Relaxed structures from a DFT study of interstitial O near the interface of orthorhombic Hf0.5Zr0.5O2(100) on amorphous Al2O3

They can include metastable forms and reference structures, such as a clean host or a free molecule. Learned potentials proposed many of the starting structures, and made any amorphous part.

A periodic cell (Al54Hf25O182Zr25, charge -1, net moment 1 μB), relaxed in r2SCAN:
286
Lattice="11.3069 0 0 0.0483 11.343 0 0 0 24.4208" pbc="T T T"
O 6.197 1.591 0.056
O 1.377 3.4 0.141
O 8.62 6.111 0.144
O 3.617 8.172 0.113
O 7.528 8.686 0.121
O 4.489 10.769 0.097
O 4.699 4.472 0.204
O 10.09 10.065 0.386
O 9.041 2.177 0.533
O 11.133 6.438 0.499
O 1.826 10.978 0.51
Zr 6.431 11.096 0.931
Zr 4.142 6.377 1.047
Zr 1.912 1.647 1.122
Zr 8.865 4.238 1.129
Zr 11.105 8.299 1.228
Hf 5.546 3.034 1.438
Hf 1.076 5.057 1.405
Hf 9.885 0.603 1.546
Hf 7.55 7.199 1.5
Hf 3.258 9.725 1.461
O 3.792 1.816 1.778
O 8.171 10.942 1.958
O 10.651 4.05 2.069
O 1.551 8.597 2.061
O 5.93 6.147 2.217
O 9.443 7.908 2.408
O 0.42 1.125 2.485
O 7.311 3.402 2.536
O 2.797 5.628 2.515
O 5.097 10.204 2.464
O 6.07 1.21 2.686
O 3.868 7.989 2.724
O 1.635 3.384 2.763
O 8.37 5.658 2.785
O 10.572 10.261 2.869
O 0.378 6.411 3.079
O 7.095 8.53 3.09
O 2.648 10.934 3.115
O 9.4 1.749 3.222
O 4.877 3.922 3.2
Zr 4.354 0.638 3.716
Zr 8.799 9.649 3.706
Zr 11.15 2.882 3.776
Zr 2.114 7.432 3.788
Zr 6.592 5.117 3.86
Hf 7.564 1.835 4.07
Hf 3.075 4.078 4.101
Hf 9.887 6.357 4.063
Hf 5.329 8.657 4.079
Hf 0.805 10.892 4.099
O 3.171 2.015 4.606
O 0.945 8.859 4.644
O 7.721 11.115 4.618
O 10.008 4.327 4.654
O 5.451 6.614 4.684
O 0.142 1.272 5.126
O 2.416 5.819 5.117
O 9.218 8.084 5.076
O 4.684 10.391 5.109
O 6.941 3.521 5.181
O 5.806 1.299 5.37
O 1.315 3.546 5.393
O 8.1 5.817 5.367
O 3.56 8.125 5.371
O 10.359 10.364 5.443
O 8.834 2.008 5.835
O 4.353 4.285 5.823
O 11.133 6.56 5.795
O 6.638 8.857 5.77
O 2.087 11.083 5.823
Zr 1.951 1.784 6.407
Zr 8.751 4.074 6.419
Zr 4.236 6.362 6.401
Zr 10.996 8.631 6.421
Zr 6.509 10.902 6.392
Hf 9.966 0.596 6.746
Hf 0.969 5.141 6.712
Hf 7.771 7.414 6.687
Hf 3.26 9.704 6.735
Hf 5.498 2.872 6.753
O 6.088 6.237 7.234
O 3.789 1.72 7.273
O 10.588 3.989 7.292
O 1.541 8.585 7.282
O 8.296 10.825 7.339
O 0.447 1.105 7.735
O 2.742 5.655 7.703
O 9.513 7.934 7.745
O 7.266 3.414 7.782
O 5.05 10.207 7.774
O 1.609 3.39 8.043
O 8.453 5.665 7.984
O 3.915 7.96 7.988
O 6.14 1.17 8.068
O 10.623 10.194 8.055
O 0.391 6.304 8.425
O 7.139 8.507 8.376
O 9.399 1.786 8.487
O 4.9 3.99 8.479
O 2.676 10.816 8.479
Zr 6.629 5.169 9.022
Zr 2.131 7.391 8.999
Zr 4.39 0.58 9.071
Zr 11.113 2.863 9.065
Zr 8.745 9.708 9.165
Hf 9.903 6.395 9.327
Hf 0.806 10.834 9.287
Hf 7.618 1.876 9.449
Hf 3.098 4.016 9.352
Hf 5.399 8.599 9.387
O 5.389 6.564 9.812
O 3.187 1.981 9.908
O 0.97 8.834 9.915
O 10.099 4.389 9.984
O 7.737 11.257 10.018
O 2.439 5.736 10.238
O 0.203 1.199 10.317
O 6.961 3.587 10.41
O 9.374 8.1 10.392
O 4.753 10.331 10.44
O 8.08 5.903 10.543
O 3.514 8.041 10.636
O 10.301 10.45 10.646
O 1.324 3.478 10.717
O 5.701 1.324 10.8
O 7.019 8.991 10.818
O 8.927 2.093 11.167
O 4.356 4.266 11.187
O 11.153 6.62 11.159
O 2.135 10.942 11.169
Zr 1.911 1.577 11.552
Zr 4.116 6.277 11.645
Zr 11.079 8.78 11.644
Zr 8.665 4.221 11.687
Zr 6.52 10.874 11.811
Hf 0.812 5.068 11.863
Hf 7.925 7.465 11.95
Hf 3.327 9.507 12.05
Hf 10.015 0.644 12.186
Hf 5.438 2.852 12.177
O 5.988 6.796 12.298
O 5.334 9.234 12.575
O 3.499 2.002 12.727
O 10.498 4.138 12.663
O 2.35 5.881 12.744
O 8.475 10.683 12.715
O 1.533 8.507 12.774
O 0.399 1.655 12.942
O 7.087 3.744 12.986
O 8.498 5.83 13.116
O 9.71 8.145 13.117
O 11.183 10.383 13.102
O 6.668 1.361 13.256
O 3.838 7.575 13.448
O 5.372 10.851 13.678
O 7.41 8.304 13.814
O 9.4 2.009 13.873
Al 5.646 7.791 13.851
O 2.926 10.366 13.882
Al 10.953 2.985 13.964
O 1.398 3.823 13.997
O 4.439 3.844 14.11
Al 2.132 7.136 14.063
Al 8.683 9.545 14.114
Al 7.758 2.625 14.238
Al 2.951 2.879 14.19
Al 1.235 9.904 14.204
O 0.318 6.375 14.473
Al 7.701 5.689 14.69
Al 10.153 7.334 14.703
O 5.96 6.129 14.786
Al 6.398 0.401 14.852
Al 4.28 10.172 15.077
Al 4.499 5.21 15.178
O 1.625 8.423 15.287
O 7.83 10.63 15.292
O 8.063 4.099 15.36
Al 0.959 4.959 15.41
O 2.771 5.821 15.38
O 5.285 8.65 15.411
O 10.049 9.039 15.402
O 2.506 1.933 15.501
O 6.961 1.871 15.608
O 10.787 3.885 15.597
O 0.79 10.962 15.641
O 8.903 6.59 15.725
O 5.092 0.112 16.032
Al 1.739 0.841 16.526
O 3.218 10.046 16.542
Al 9.315 4.001 16.609
Al 11.015 9.958 16.587
O 4.478 4.893 16.932
Al 6.117 8.197 16.935
Al 2.244 8.681 16.936
Al 8.212 10.353 16.984
O 1.18 5.223 17.223
Al 7.309 2.009 17.271
O 9.068 2.36 17.291
O 7.859 8.663 17.302
Al 2.94 5.679 17.439
O 6.624 6.507 17.415
O 9.838 10.924 17.461
Al 8.54 6.898 17.633
Al 4.355 11.043 17.577
O 0.517 1.404 17.721
O 7.335 0.316 17.849
O 3.106 7.404 17.753
O 0.731 9.173 17.807
O 2.821 0.68 17.94
Al 5.956 4.891 17.911
O 5.324 9.409 17.917
O 8.912 5.086 17.964
Al 10.155 1.252 18.134
O 6.435 3.221 18.076
O 10.325 7.142 18.244
Al 0.223 5.851 18.582
O 5.06 0.217 19.118
Al 1.64 1.108 19.204
O 3.113 5.357 19.273
Al 0.047 8.336 19.295
Al 6.92 0.077 19.546
O 1.217 6.998 19.48
Al 4.99 9.258 19.609
O 1.645 2.863 19.748
O 10.821 4.721 19.733
O 5.843 4.998 19.672
O 7.97 6.835 19.715
Al 3.062 7.257 19.742
O 10.179 2.063 19.754
O 3.203 9.229 19.822
Al 9.015 5.145 19.924
O 4.967 7.516 19.89
O 0.53 11.19 19.983
O 9.836 8.903 20.13
O 8.723 0.131 20.168
Al 3.039 3.894 20.22
O 4.428 2.835 20.272
Al 6.267 3.382 20.345
O 8.13 3.687 20.303
Al 6.296 6.507 20.343
O 6.789 1.626 20.398
Al 0.041 3.194 20.396
O 6.437 9.962 20.384
Al 4.43 1.092 20.491
O 2.741 0.576 20.573
Al 8.586 1.953 20.653
Al 10.248 10.591 20.674
Al 2.048 10.25 20.754
O 0.828 8.936 20.972
Al 8.907 7.699 21.131
O 9.319 5.99 21.545
O 3.037 7.17 21.803
O 2.509 4.288 21.923
O 5.01 0.295 21.994
O 0.185 2.748 22.106
O 6.427 6.276 22.075
O 7.762 8.705 22.061
Al 6.331 10.285 22.123
O 6.173 3.55 22.205
O 8.706 2.072 22.425
O 0.469 6.339 22.427
Al 0.283 8.101 22.407
O 2.788 10.085 22.421
O 10.317 10.55 22.425
Al 2.13 5.893 22.634
O 5.304 8.891 22.584
Al 3.598 8.543 22.805
Al 1.771 2.968 22.891
O 9.88 7.974 22.903
Al 3.632 0.131 23.117
Al 6.603 7.78 23.125
Al 7.189 2.507 23.287
Al 10.056 5.993 23.275
O 2.728 1.602 23.382
Al 10.167 2.458 23.433
Al 6.043 4.985 23.37
Al 8.862 9.573 23.413
O 7.446 10.867 23.395
O 10.037 4.22 23.761
O 0.829 8.919 23.834
Al 0.263 10.663 23.823
O 11.158 1.082 24.22
O 5.919 6.678 24.331
O 7.117 3.941 24.407
O 2.421 5.826 24.364

A periodic cell (Al54Hf25O182Zr25, charge -1, net moment 1 μB), relaxed in r2SCAN:
286
Lattice="11.3069 0 0 0.0483 11.343 0 0 0 24.4208" pbc="T T T"
O 7.112 3.962 0.022
O 6.192 1.598 0.077
O 3.612 8.182 0.11
O 7.52 8.691 0.107
O 4.483 10.775 0.084
O 1.382 3.405 0.157
O 4.691 4.482 0.217
O 8.62 6.117 0.15
O 10.08 10.071 0.381
O 8.989 2.175 0.497
O 11.129 6.447 0.503
O 1.812 10.984 0.513
Zr 6.423 11.105 0.94
Zr 1.919 1.65 1.135
Zr 8.865 4.25 1.146
Zr 4.142 6.391 1.055
Zr 11.106 8.311 1.232
Hf 1.079 5.069 1.417
Hf 9.88 0.617 1.545
Hf 5.544 3.046 1.458
Hf 7.552 7.213 1.501
Hf 3.255 9.739 1.459
O 3.795 1.827 1.783
O 8.171 10.955 1.95
O 10.658 4.042 2.057
O 1.554 8.605 2.06
O 5.937 6.161 2.217
O 9.448 7.92 2.411
O 0.424 1.14 2.487
O 7.318 3.412 2.546
O 2.802 5.642 2.525
O 5.099 10.216 2.456
O 6.074 1.222 2.696
O 3.87 8.002 2.721
O 1.64 3.404 2.779
O 8.378 5.674 2.789
O 10.577 10.277 2.859
O 0.382 6.42 3.08
O 7.101 8.547 3.083
O 2.656 10.949 3.111
O 9.408 1.769 3.206
O 4.885 3.942 3.213
Zr 4.368 0.64 3.731
Zr 8.809 9.658 3.711
Zr 11.156 2.907 3.784
Zr 2.124 7.439 3.794
Zr 6.601 5.137 3.87
Hf 7.579 1.847 4.077
Hf 3.085 4.098 4.12
Hf 9.892 6.386 4.076
Hf 5.335 8.663 4.08
Hf 0.812 10.906 4.097
O 3.198 2.037 4.607
O 0.957 8.869 4.641
O 7.748 11.122 4.616
O 10.018 4.361 4.65
O 5.438 6.619 4.679
O 0.175 1.299 5.122
O 2.428 5.84 5.135
O 9.23 8.113 5.091
O 4.701 10.394 5.108
O 6.958 3.536 5.176
O 5.844 1.276 5.365
O 1.327 3.572 5.405
O 8.102 5.857 5.375
O 3.566 8.145 5.379
O 10.403 10.39 5.442
O 8.888 2.058 5.81
O 4.358 4.295 5.849
O 11.147 6.579 5.796
O 6.644 8.848 5.756
O 2.094 11.094 5.821
Zr 1.973 1.813 6.41
Zr 8.776 4.115 6.43
Zr 4.243 6.388 6.415
Zr 11.028 8.642 6.418
Zr 6.561 10.878 6.418
Hf 10.029 0.662 6.724
Hf 5.52 2.85 6.718
Hf 0.989 5.167 6.748
Hf 7.771 7.43 6.738
Hf 3.266 9.731 6.735
O 3.808 1.639 7.23
O 6.085 6.246 7.239
O 10.619 4.007 7.309
O 1.574 8.586 7.292
O 8.387 10.922 7.28
O 0.503 1.132 7.745
O 2.762 5.688 7.736
O 7.29 3.425 7.753
O 9.515 7.986 7.753
O 5.031 10.265 7.778
O 6.192 1.15 8.03
O 8.472 5.696 7.983
O 3.97 7.985 8.014
O 10.693 10.22 8.036
O 1.678 3.426 8.067
O 7.158 8.822 8.302
O 0.389 6.35 8.421
O 9.441 1.813 8.489
O 4.912 3.721 8.49
O 2.697 10.802 8.51
Zr 4.398 0.657 9.039
Zr 6.557 5.11 9.034
Zr 2.171 7.398 9.019
Zr 11.19 2.868 9.074
Zr 8.873 9.771 9.065
Hf 0.858 10.812 9.329
Hf 7.634 1.886 9.408
Hf 3.165 4.073 9.434
Hf 9.896 6.392 9.352
Hf 5.405 8.764 9.366
O 4.731 5.803 9.751
O 6.396 7.045 9.79
O 3.164 1.965 9.927
O 0.955 8.804 9.936
O 7.732 11.234 9.97
O 10.242 4.382 10.051
O 0.194 1.177 10.331
O 2.24 5.747 10.303
O 7.011 3.589 10.378
O 9.226 8.119 10.36
O 4.715 10.409 10.517
O 8.242 5.756 10.58
O 10.295 10.433 10.645
O 5.729 1.394 10.739
O 1.335 3.439 10.749
O 3.617 8.043 10.652
O 6.788 9.054 11.052
O 8.9 2.026 11.177
O 11.064 6.653 11.195
O 2.099 10.907 11.207
O 4.143 4.1 11.398
Zr 1.892 1.557 11.564
Zr 8.64 4.13 11.714
Zr 3.96 6.206 11.688
Zr 11.01 8.746 11.66
Zr 6.526 10.94 11.712
Hf 0.726 5.057 11.819
Hf 7.709 7.358 11.802
Hf 3.376 9.531 12.113
Hf 10.015 0.615 12.184
Hf 5.291 2.706 12.296
O 5.793 6.799 12.294
O 10.45 4.132 12.717
O 8.431 10.737 12.734
O 2.233 5.907 12.782
O 1.472 8.532 12.792
O 3.406 1.879 12.854
O 0.379 1.639 12.96
O 7.07 3.381 13.002
O 8.255 5.727 13.097
O 9.636 8.095 13.126
O 11.097 10.362 13.123
O 5.156 9.794 13.199
O 6.064 0.927 13.268
O 3.755 7.691 13.456
O 7.324 8.236 13.741
O 9.409 1.989 13.934
Al 5.578 7.796 13.87
O 2.837 10.44 13.9
Al 10.964 2.973 13.988
O 1.361 3.825 14.008
Al 8.61 9.475 14.031
Al 2.041 7.168 14.072
Al 2.875 2.854 14.249
O 4.385 3.776 14.187
Al 1.172 9.92 14.191
Al 7.894 2.728 14.395
O 0.265 6.378 14.526
Al 7.637 5.752 14.736
Al 10.121 7.356 14.728
O 5.882 6.087 14.778
Al 6.38 0.321 14.876
Al 4.194 9.954 14.993
Al 4.439 5.176 15.212
O 1.534 8.439 15.303
O 7.733 10.51 15.26
O 8.044 4.153 15.441
Al 0.931 4.96 15.426
O 2.731 5.834 15.386
O 9.981 9.048 15.412
O 6.985 1.801 15.529
O 5.253 8.525 15.484
O 2.4 2.044 15.631
O 10.764 3.873 15.626
O 0.74 10.973 15.642
O 8.863 6.614 15.739
O 5.038 11.319 15.827
Al 1.645 0.855 16.537
O 3.211 9.933 16.516
Al 10.984 9.944 16.578
Al 9.327 3.995 16.674
Al 8.2 10.287 16.948
O 4.423 4.884 16.964
Al 6.089 8.145 16.992
Al 2.183 8.642 16.951
Al 7.298 1.977 17.222
O 1.146 5.217 17.245
O 9.045 2.331 17.298
O 7.825 8.625 17.348
O 6.614 6.456 17.426
O 9.796 10.901 17.442
Al 2.898 5.666 17.472
Al 4.314 10.982 17.5
Al 8.526 6.884 17.668
O 7.285 0.276 17.758
O 0.454 1.388 17.759
O 3.063 7.387 17.78
O 0.693 9.175 17.82
O 2.753 0.578 17.902
O 6.411 3.207 17.946
Al 5.916 4.856 17.913
O 5.309 9.408 17.927
O 8.938 5.082 18.004
Al 10.096 1.202 18.194
O 10.306 7.146 18.257
Al 0.193 5.85 18.603
O 5.04 0.284 19.011
Al 1.615 1.084 19.193
O 3.086 5.35 19.303
Al 11.327 8.337 19.306
Al 6.876 0.089 19.471
O 1.188 6.997 19.499
Al 4.972 9.222 19.615
O 1.644 2.845 19.746
O 5.832 4.952 19.677
O 7.955 6.818 19.723
O 10.162 2.092 19.772
O 10.817 4.725 19.773
Al 3.032 7.243 19.763
O 3.195 9.207 19.841
O 4.962 7.483 19.873
Al 9.008 5.137 19.957
O 0.505 11.189 19.993
O 8.729 0.154 20.052
O 9.809 8.906 20.134
Al 3.025 3.882 20.239
O 4.419 2.831 20.307
O 8.095 3.692 20.313
Al 6.283 6.47 20.343
Al 4.418 1.077 20.444
O 6.777 1.623 20.359
Al 0.047 3.191 20.408
Al 6.245 3.375 20.44
O 6.396 10 20.356
O 2.735 0.555 20.537
Al 8.567 1.961 20.639
Al 10.221 10.594 20.667
Al 2.033 10.244 20.754
O 0.806 8.939 20.974
Al 8.889 7.7 21.143
O 9.298 5.99 21.564
O 3.021 7.173 21.805
O 2.496 4.291 21.934
O 4.991 0.296 21.962
O 7.731 8.715 22.041
O 0.19 2.748 22.115
O 6.405 6.263 22.078
Al 6.313 10.296 22.106
O 6.189 3.526 22.26
O 8.709 2.062 22.406
O 0.455 6.342 22.434
Al 0.265 8.102 22.409
O 2.77 10.096 22.419
O 10.28 10.569 22.416
Al 2.116 5.897 22.645
O 5.284 8.894 22.556
Al 3.58 8.552 22.805
Al 1.768 2.974 22.909
O 9.859 7.986 22.891
Al 3.63 0.14 23.105
Al 6.582 7.786 23.116
Al 10.048 5.994 23.289
O 2.723 1.603 23.38
Al 7.245 2.502 23.36
Al 10.162 2.46 23.424
Al 6.036 4.984 23.397
Al 8.843 9.585 23.41
O 7.427 10.876 23.379
O 10.025 4.219 23.762
O 0.813 8.929 23.826
Al 0.246 10.673 23.82
O 11.141 1.091 24.223
O 5.913 6.688 24.331
O 2.416 5.838 24.372

A periodic cell (Al54Hf25O182Zr25, charge -1, net moment 1 μB), relaxed in r2SCAN:
286
Lattice="11.3069 0 0 0.0483 11.343 0 0 0 24.4208" pbc="T T T"
O 7.119 3.979 0.029
O 6.203 1.609 0.076
O 3.622 8.203 0.106
O 7.514 8.724 0.12
O 4.493 10.791 0.091
O 1.398 3.432 0.16
O 4.699 4.5 0.211
O 8.625 6.138 0.161
O 10.083 10.104 0.38
O 8.995 2.19 0.494
O 11.134 6.475 0.514
O 1.822 11.006 0.518
Zr 6.43 11.112 0.944
Zr 1.916 1.672 1.137
Zr 4.145 6.405 1.051
Zr 8.868 4.266 1.151
Zr 11.103 8.345 1.236
Hf 5.546 3.055 1.449
Hf 1.078 5.087 1.416
Hf 9.881 0.633 1.548
Hf 7.55 7.23 1.505
Hf 3.257 9.749 1.462
O 3.795 1.832 1.786
O 8.177 10.964 1.96
O 10.658 4.052 2.066
O 1.557 8.606 2.061
O 5.937 6.171 2.221
O 9.447 7.931 2.412
O 0.423 1.144 2.492
O 7.317 3.417 2.549
O 2.803 5.648 2.52
O 5.1 10.22 2.462
O 6.073 1.225 2.687
O 3.874 8.008 2.728
O 1.638 3.402 2.768
O 8.373 5.683 2.794
O 10.586 10.275 2.857
O 0.381 6.412 3.1
O 7.103 8.55 3.105
O 2.653 10.943 3.121
O 9.403 1.772 3.213
O 4.881 3.945 3.2
Zr 4.363 0.645 3.726
Zr 8.818 9.662 3.72
Zr 11.16 2.899 3.785
Zr 2.125 7.436 3.796
Zr 6.594 5.135 3.868
Hf 7.568 1.844 4.072
Hf 3.078 4.092 4.109
Hf 9.888 6.373 4.081
Hf 5.337 8.66 4.093
Hf 0.815 10.899 4.106
O 3.175 2.024 4.608
O 0.953 8.861 4.646
O 7.729 11.121 4.617
O 10.007 4.341 4.655
O 5.449 6.621 4.69
O 0.154 1.281 5.128
O 2.415 5.828 5.126
O 9.225 8.1 5.09
O 4.694 10.392 5.117
O 6.949 3.531 5.181
O 5.809 1.299 5.347
O 1.314 3.557 5.393
O 8.1 5.836 5.385
O 3.568 8.124 5.386
O 10.378 10.37 5.436
O 8.848 2.017 5.828
O 4.365 4.295 5.803
O 11.13 6.564 5.815
O 6.636 8.853 5.8
O 2.097 11.075 5.834
Zr 1.957 1.788 6.411
Zr 8.755 4.088 6.426
Zr 4.24 6.36 6.417
Zr 11.021 8.632 6.424
Zr 6.512 10.905 6.398
Hf 9.982 0.609 6.737
Hf 5.515 2.874 6.733
Hf 0.965 5.144 6.732
Hf 7.772 7.427 6.728
Hf 3.265 9.691 6.759
O 6.095 6.262 7.248
O 3.804 1.712 7.273
O 10.584 3.984 7.303
O 1.551 8.569 7.302
O 8.326 10.803 7.302
O 0.465 1.091 7.737
O 2.743 5.643 7.71
O 7.285 3.398 7.776
O 9.535 7.942 7.767
O 5.06 10.197 7.795
O 6.17 1.151 8.015
O 1.601 3.368 8.016
O 8.457 5.668 8.002
O 3.917 7.943 8.021
O 10.656 10.193 8.046
O 4.915 4.002 8.394
O 9.412 1.752 8.491
O 0.394 6.28 8.463
O 7.166 8.501 8.461
O 2.697 10.791 8.499
Zr 6.629 5.153 9.03
Zr 4.417 0.572 9.052
Zr 11.127 2.847 9.067
Zr 2.157 7.367 9.059
Zr 8.839 9.712 9.106
Hf 3.119 4.001 9.31
Hf 0.842 10.807 9.31
Hf 7.612 1.861 9.437
Hf 9.898 6.392 9.366
Hf 5.39 8.552 9.454
O 3.169 1.937 9.878
O 5.405 6.523 9.855
O 0.951 8.799 9.929
O 10.094 4.363 10.009
O 7.715 11.189 9.967
O 2.469 5.698 10.244
O 0.217 1.177 10.314
O 7.024 3.592 10.391
O 9.312 8.115 10.415
O 4.747 10.324 10.514
O 8.084 5.89 10.567
O 10.313 10.434 10.642
O 5.733 1.372 10.689
O 1.318 3.467 10.702
O 3.554 8.02 10.708
O 4.414 4.159 10.944
O 6.815 8.922 11.006
O 8.915 2.025 11.17
O 11.11 6.598 11.191
O 2.134 10.906 11.201
Zr 1.93 1.551 11.528
Zr 8.664 4.179 11.684
Zr 4.132 6.112 11.729
Zr 11.069 8.758 11.664
Zr 6.501 10.905 11.714
Hf 0.791 5.031 11.891
Hf 7.873 7.433 11.978
Hf 3.407 9.504 12.135
Hf 10.04 0.627 12.184
Hf 5.368 2.866 12.216
O 5.916 6.874 12.359
O 10.465 4.09 12.707
O 2.277 6.022 12.689
O 8.438 10.723 12.708
O 3.443 2.131 12.77
O 1.506 8.562 12.813
O 0.432 1.654 12.908
O 7.185 3.379 12.996
O 8.349 5.734 13.136
O 9.667 8.107 13.121
O 11.112 10.368 13.126
O 6.085 0.982 13.196
O 5.195 9.856 13.192
O 4.591 4.602 13.326
O 3.827 7.722 13.496
O 7.381 8.295 13.834
O 1.39 3.94 13.899
Al 5.641 7.769 13.947
O 2.856 10.472 13.909
O 9.5 1.932 13.962
Al 11.049 2.944 14.01
Al 2.118 7.179 14.067
Al 8.654 9.544 14.078
Al 1.193 9.922 14.206
Al 2.807 2.845 14.265
Al 8 2.719 14.389
O 0.292 6.402 14.486
Al 10.15 7.365 14.73
Al 6.369 0.386 14.823
Al 7.712 5.726 14.784
O 5.996 6.128 14.896
O 4.339 3.323 15.005
Al 4.207 9.98 15.006
Al 4.509 5.118 15.117
O 2.758 5.821 15.345
O 1.587 8.435 15.308
O 7.738 10.583 15.25
O 1.899 2.013 15.405
Al 0.967 5.007 15.407
O 9.99 9.052 15.396
O 7.028 1.831 15.498
O 8.144 4.131 15.455
O 5.275 8.575 15.508
O 10.834 3.882 15.626
O 0.713 10.914 15.662
O 4.986 0.039 15.798
O 8.922 6.618 15.764
Al 1.535 0.845 16.542
O 3.219 9.993 16.538
Al 10.948 9.928 16.608
Al 9.411 3.978 16.71
Al 8.159 10.334 16.943
O 4.476 5.03 16.954
Al 6.11 8.167 17.012
Al 2.194 8.692 16.958
Al 7.313 2.035 17.193
O 1.171 5.286 17.228
O 7.844 8.66 17.332
O 9.065 2.332 17.35
Al 2.937 5.732 17.426
O 9.762 10.886 17.445
O 6.673 6.5 17.492
Al 4.322 11.063 17.483
O 7.255 0.333 17.737
Al 8.558 6.911 17.672
O 2.772 0.733 17.826
O 0.393 1.329 17.815
O 3.082 7.446 17.781
O 0.703 9.207 17.838
O 6.424 3.254 17.936
Al 5.928 4.908 17.917
O 5.342 9.47 17.922
O 9.011 5.103 18.013
Al 10.03 1.148 18.317
O 10.327 7.196 18.269
Al 0.223 5.898 18.599
O 5.033 0.331 19.017
Al 1.621 1.132 19.179
O 3.104 5.397 19.285
Al 0.035 8.372 19.324
Al 6.87 0.152 19.445
O 1.211 7.043 19.506
Al 4.996 9.277 19.606
O 1.671 2.892 19.734
O 5.835 4.985 19.688
O 7.991 6.845 19.744
Al 3.057 7.28 19.745
O 10.198 2.185 19.816
O 10.863 4.795 19.802
O 3.217 9.252 19.846
O 8.828 0.244 19.92
O 4.994 7.536 19.87
Al 9.046 5.179 19.965
O 0.523 11.221 20.018
Al 3.054 3.932 20.221
O 9.819 8.942 20.155
O 4.44 2.866 20.314
O 8.104 3.752 20.322
Al 6.305 6.504 20.338
O 6.822 1.657 20.366
Al 0.092 3.26 20.428
Al 6.262 3.413 20.444
O 6.435 10.061 20.351
O 2.742 0.587 20.509
Al 4.415 1.117 20.453
Al 8.601 2.042 20.637
Al 10.248 10.624 20.672
Al 2.045 10.279 20.757
O 0.817 8.975 20.99
Al 8.905 7.726 21.16
O 9.317 6.019 21.589
O 3.038 7.208 21.805
O 2.522 4.329 21.927
O 4.996 0.331 21.962
O 7.74 8.74 22.049
O 0.225 2.795 22.132
O 6.41 6.292 22.079
Al 6.322 10.333 22.103
O 6.211 3.545 22.266
O 8.733 2.091 22.406
O 0.469 6.373 22.446
Al 0.276 8.129 22.418
O 2.781 10.135 22.423
O 10.268 10.612 22.42
Al 2.134 5.932 22.64
O 5.294 8.931 22.552
Al 3.591 8.587 22.801
Al 1.805 3.014 22.914
O 9.87 8.02 22.909
Al 3.646 0.168 23.119
Al 6.583 7.814 23.117
Al 10.06 6.02 23.304
O 2.744 1.633 23.385
Al 7.267 2.516 23.367
Al 10.188 2.489 23.424
Al 6.05 5.005 23.394
Al 8.846 9.614 23.413
O 7.438 10.906 23.377
O 10.04 4.244 23.778
O 0.82 8.964 23.832
Al 0.253 10.704 23.821
O 11.157 1.12 24.229
O 5.922 6.711 24.336
O 2.421 5.859 24.37
